rhombohedral Cd5 S4 Se1 (space group R3m) by PBE0+D3(BJ) -> calculated smallest direct gap 2.260 eV
hexagonal Nb1 Se4 W1 (space group P-6m2), with the lattice vectors of NbWS₄ by PBE+D3(BJ) -> mean distance to the nearest neighbour 2.525 Å, mean distance from the Se site to its 3 nearest neighbours 2.525 Å
cubic Al4 As3 Sb1 (space group P-43m) by r²SCAN -> calculated band gap 1.1 eV
cubic Ga1 P1 (space group F-43m), with the lattice vectors of InP by GFN1-xTB (tight binding) -> longitudinal speed of sound in a polycrystal 4.633 km/s, transverse speed of sound in a polycrystal 2.997 km/s, elastic Debye temperature 327.8 K; vs experimental value: unstrained Ga1 P1 (sphalerite, F-43m): Debye temperature 446 K
orthorhombic Cl3 P3 Sb2 V2 (space group Pmm2), P = 2 GPa by PBEsol -> calculated band gap 0.0 eV
trigonal O8 Si3 Sn1 (space group P3), P = 1.5 GPa by r²SCAN -> hole mass (harmonic mean over directions) 2.329 m_e
triclinic Ge1 Hf1 O8 Zr2 (space group P1), -0.75% uniaxial strain parallel to [100] by HSE06@PBE -> calculated band gap 5.9 eV
cubic Rb4 Se4 Ti1 (space group P-43m) by PBEsol -> lowest optical phonon at the zone centre (negative if imaginary) 27.60 cm⁻¹, mean electronic relative permittivity 3.958
double perovskite Ba₂CdWO₆ by PBEsol -> volume 14 Å³/atom
monoclinic Ge2 Mg1 O7 Sn1 (space group C2) by vdW-DF-C09 -> lowest optical phonon at the zone centre (negative if imaginary) -59.56 cm⁻¹
rhombohedral O8 Si1 Sn2 W1 (space group R3m) by r²SCAN -> volume 27 Å³/atom
orthorhombic O6 Si2 Zr1 (space group C222), -2% uniaxial strain parallel to [010] by PBEsol -> volume 17 Å³/atom
LaMnZn2 (space group P4/mmm), spins ferromagnetic by PBE -> net moment 0.8 μB/atom
orthorhombic Fe2 Mn1 Ni7 Pd2 (space group Pmm2), +0.8% uniaxial strain parallel to [010] by PBE -> longest distance from Fe to its first shell of neighbours 2.623 Å, mean transverse strain -0.280 %
rhombohedral Ag1 Al2 Ni1 (space group R3m), +3% (0001) biaxial strain, out-of-plane dimension fixed by PBEsol -> density of states within about 0.2 eV of the Fermi level 0.519 states/eV per atom, mean Fermi velocity 5.179 10⁵ m/s, mean in-plane stress, positive in tension 6.452 GPa
monoclinic Pb8 S3 Se3 Te2 (space group Pm) by rev-vdW-DF2 (remark: doubtful) -> lattice constant a 4.386 Å, mean distance from the Pb site to its first shell of neighbours 3.015 Å
orthorhombic Hf1 O5 W1 (space group Pmm2) by PBE (remark: doubtful: it includes the strain energy of another functional's geometry) -> energy of formation -2.5 eV/atom
tetragonal Pb5 S4 Se1 (space group I-4m2) by optB86b-vdW+U (remark: doubtful) -> mean electron mass 0.57 m_e
orthorhombic Hf1 Si4 Ta1 Ti2 (space group Pmmm), P = 6 GPa by PBEsol -> density of states within about 0.2 eV of the Fermi level 0.534 states/eV per atom
WTiSi2 (space group Pmc21) by LDA -> density of states within about 0.2 eV of the Fermi level 0.721 states/eV per atom
trigonal C5 Si3 Ti2 (space group P3m1), +2.4% uniaxial strain parallel to [1-100] by PBE (remark: doubtful) -> hole mass (harmonic mean over directions) 0.682 m_e
δ-TiCu by PET-OMat-S (machine-learned potential) (remark: doubtful: it relaxed to a cell whose proportions differ from the given one's by over 8%) -> lowest optical phonon at the zone centre (negative if imaginary) 197.3 cm⁻¹
orthorhombic Li1 Na5 S6 (space group Amm2) by PBEsol -> volume 21 Å³/atom
orthorhombic Ba3 Hf1 O9 Ti2 (space group Cmmm), -2% uniaxial strain parallel to [100] by MACE-MPA-0 (machine-learned potential) -> energy relative to the unstrained cell 4.587 meV/atom, uniaxial stress, positive in tension -5.435 GPa